DFT results

## ordered Ta0.25Nb0.75Ru, (010) film, thickness t ≈ 12 Å (ordered-cell indices), V substitution at the outermost Nb sites
GGA-PBEsol results
mean distance to the nearest neighbour: 2.556 Å
height between the outermost atoms: 10.66 Å
distance from a replaced site to the nearest atom of the rest of the film: 2.427 Å

## WMoS2O2, sheet
GGA-PBEsol results
mean distance to the nearest neighbour: 2.137 Å
height between the outermost atoms: 3.364 Å
lattice constant a: 2.970 Å
lattice constant b: 5.077 Å
mean distance from O to its 3 nearest neighbours: 2.043 Å
mean distance from S to its 3 nearest neighbours: 2.394 Å

## 2-MnP4 in P-1, (010) surface, 10.8 Å film
GGA-PBE results
remark: doubtful
mean distance to the nearest neighbour: 2.204 Å
distance between the film's outermost nuclei: 9.092 Å
shortest distance between two atoms: 2.131 Å

## monoclinic Li3Mo2AlO6 in C2/m, (100) surface, 13.5 Å thick
DFT-LDA results
mean distance to the nearest neighbour: 1.932 Å
distance between the film's outermost nuclei: 12.09 Å
shortest distance between two atoms: 1.781 Å